Simulation summary

Ti₅Sn₃B (P6₃/mcm)
functional: r2SCAN meta-GGA
bulk resistivity times mean free path along the axis where the product is largest: 39.9 ×10⁻¹⁶ Ω m²

Mg₂Ag₄In (P1)
functional: r2SCAN meta-GGA
bare plasma frequency ωpl: 5.56 eV
rms electron group velocity at EF: 8.84 ×10⁵ m/s
ρ0λ product: 14.7 ×10⁻¹⁶ Ω m²
minimum plasma frequency: 5.32 eV
maximum plasma energy ħω_p: 5.76 eV
figure of merit ρλ along the optimal transport axis: 13.9 ×10⁻¹⁶ Ω m²

MgTaRhIr (I4̄m2), 193Ir Mössbauer spectroscopy
functional: r2SCAN meta-GGA
Ir IS vs. Ir metal: 1.07 mm/s

Sr₃Sn₂As₄ (P2₁/c)
functional: r2SCAN+rVV10 shifted to the HSE06 gap
theoretical E_onset − Eg: 0.45 eV
energy at which direct absorption first reaches 10 per micrometre: 1.95 eV
direct-transition absorption coefficient α(589 nm): 18 per μm
theoretical maximum power conversion efficiency of a 0.5 μm thick solar cell from direct absorption: 21.0 %